Calculated properties

- Al3Co2Hf3Rh, (10-10) surface slab, thickness ≈ 12 Å, indices referred to the ordered cell, Zr substituted for the outermost Hf: PBEsol density of states within about 0.2 eV of the Fermi energy 0.775 states/eV per atom
- Cr2O6Y in #162, substitutional Ni impurity at the Cr site, 1 out of 6: SCAN+rVV10 (remark: doubtful: it includes the strain energy of another functional's geometry) substitution energy E_sub 3.60 eV
- AlCo2Si2 in #164, substitutional Sb impurity at the Co site, 1 out of 12: r2SCAN density of states within about 0.4 eV of the Fermi energy 0.253 states/eV per atom
- HfS2 in #227, (001) face, 5.1 Å slab: LDA ionisation energy 6.19 eV
- InO14Sc3Si4 in #166: r2SCAN ΔHf -3.16 eV atom⁻¹
- B3P2N in Cmcm: rev-vdW-DF2 ΔHf -0.32 eV atom⁻¹
- FeNiPd in #107, (100) face, 5.2 Å slab: r2SCAN (remark: doubtful: it includes the strain energy of another functional's geometry) surface formation energy 2.01 J/m^2
- Al3AsGa2Sb4 in #1, substitutional Zn impurity at the Al site (site 2 of 3), 1 out of 12: HSE06 computed max. energy gap near EF 1.030 eV, computed energy of the lowest unoccupied state relative to the highest occupied state 0.000 eV
- AgAlCdTe3 in #8: HISS+SOC computed minimum vertical band gap 1.494 eV, harmonic average of the effective mass of holes over crystal directions 0.265 m0
- CuPt2 in #63, (010) face, 11.5 Å slab: r2SCAN+SOC surface formation energy 2.27 J/m^2
- Cu5Pd3Sn3 in #8: PET-OMat-S (machine-learned potential) volume per atom 15.5 A^3/atom
- Al3IrTa2 in #194, (10-10) face, 4.4 Å slab: PBEsol surface formation energy 2.25 J/m^2
- NbV2Mo3Si2 in C2: PBEsol density of states within about 0.4 eV of the Fermi energy 0.499 states/eV per atom, ΔH_mix relative to V3Mo3Si2 (R32) and Nb3Mo3Si2 (R32) 24.86 meV atom⁻¹
- CaRhZn in #62, (010) face, 6.6 Å slab: PBEsol density of states within about 0.2 eV of the Fermi energy 0.483 states/eV per atom
- Pt2SSe3, sheet: optB88-vdW (remark: doubtful) ionisation energy 6.08 eV
- AsBaF in #63, (001) face, 6.5 Å slab: vdW-DF electron affinity χ 2.77 eV